Calculated properties

Crystal & Symmetry & Case & Method & Remark & Result \\
\hline
Zr3SiO8 & I-42m & N substituting for O (4-fold site), 1 in 32 & r2SCAN+rVV10 & - & total spin moment ms of the cell 1 μB; maximum spin magnetic moment on a single atom 0.562 μB \\
Cs2Fe2TeI7 & #1 & small pair separation & WC & not the ground state & total spin moment ms of the cell 20 μB; maximum spin magnetic moment on a single atom 3.669 μB \\
Mg2CoWO6 & #146 & Ni_Mg defect (site 1 of 2), 1/8 substitution & r2SCAN+rVV10 & - & total spin moment ms of the cell 14 μB; maximum spin magnetic moment on a single atom 2.586 μB \\
AgAlTe2 & I-42d & Ti substituting for Ag, 1 in 8 & PBEsol & - & total spin moment ms of the cell 2.926 μB; maximum spin magnetic moment on a single atom 1.728 μB \\
KTlS3 & Cc & N substituting for S (next to 2 S), 1 in 18 & vdW-DF2 & - & total spin moment ms of the cell 1 μB; maximum spin magnetic moment on a single atom 0.471 μB \\
In5GaP5As & P3m1 & C substituting for P (site 4 of 5), 1 in 20 & optPBE-vdW & doubtful & total spin moment ms of the cell 0.464 μB; maximum spin magnetic moment on a single atom 0.035 μB \\
FeSbSe & P21/c & Co substituting for Fe, 1 in 12 & optPBE-vdW & - & total spin moment ms of the cell 0.997 μB; maximum spin magnetic moment on a single atom 0.733 μB \\
C2NH8Br & P21/m & Ge substituting for N, 1 in 4 & r2SCAN & - & total spin moment ms of the cell 1 μB; maximum spin magnetic moment on a single atom 0.172 μB \\
ordered TiCl1.5I1.5 & #38 & Cl_I× defect (site 1 of 2), 32-atom host supercell & HSE06+D3(BJ) & - & total spin moment ms of the cell 0.005 μB; maximum spin magnetic moment on a single atom 0.011 μB \\
Ag2CrGaO4 & #12 & V_O× defect (next to 1 Ag and 3 Ga), 32-atom host supercell & r2SCAN & - & total spin moment ms of the cell 0.000 μB; maximum spin magnetic moment on a single atom 2.540 μB \\
MgCdZnSe3 & #156 & V_Zn× defect, 54-atom host supercell & HSE06 & doubtful & total spin moment ms of the cell 2 μB \\
Mg2HgZnTe4 & #156 & V_Zn× defect, 32-atom host supercell & r2SCAN & doubtful: the moment doesn't fit the electron count, so bands are partly filled on this k-mesh & total spin moment ms of the cell 1.79 μB; maximum spin magnetic moment on a single atom 0.296 μB \\